First-principles data

compound & space group & case & functional & result \\
\hline
orthorhombic Ir1 Ru5 & No. 65 & (001) biaxial strain, ε = -3% & r2SCAN & electronic density of states near the Fermi level (within about 0.2 eV) 0.931 states/eV per atom; ΔE vs. the undeformed cell 48.57 meV per atom; average in-plane normal stress (+ tensile, − compressive) -19.30 GPa \\
tetragonal In5 La1 Sr4 & No. 123 & - & SOGGA & electronic density of states near the Fermi level (within about 0.2 eV) 0.589 states/eV per atom \\
tetragonal Gd1 Mn2 Si2 & No. 139 & (001) biaxial strain, ε = -0.8% & PBEsol & electronic density of states near the Fermi level (within about 0.2 eV) 0.536 states/eV per atom; spin polarization ratio near the Fermi energy 1.58 %; largest local spin magnetic moment μ_spin 6.765 Bohr magnetons; ΔE vs. the undeformed cell 1.558 meV per atom; average in-plane normal stress (+ tensile, − compressive) -2.028 GPa \\
SrRhCl6 & R-3m & - & r2SCAN & electronic density of states near the Fermi level (within about 0.2 eV) 0.584 states/eV per atom; spin polarization ratio near the Fermi energy -99.11 %; largest local spin magnetic moment μ_spin 0.580 Bohr magnetons \\
cubic PdTe (palladium monotelluride) & No. 225 & (001) biaxial strain, ε∥ = +1.5%, ε⊥ = 0 & r²SCAN+rVV10 & electronic density of states near the Fermi level (within about 0.2 eV) 0.589 states/eV per atom; mean carrier speed at the Fermi energy 9.823 10⁵ m/s; ΔE vs. the undeformed cell 7.492 meV per atom; average in-plane normal stress (+ tensile, − compressive) 3.644 GPa \\
cubic Nb1 O6 Sr2 Ti1 & No. 225 & - & WC & electronic density of states near the Fermi level (within about 0.2 eV) 0.208 states/eV per atom \\
orthorhombic C2 Si3 Sn5 & No. 44 & - & r2SCAN & electronic density of states near the Fermi level (within about 0.2 eV) 0.176 states/eV per atom \\
trigonal Hg2 S3 Zn1 & No. 164 & - & MGGAC & electronic density of states near the Fermi level (within about 0.2 eV) 0.251 states/eV per atom \\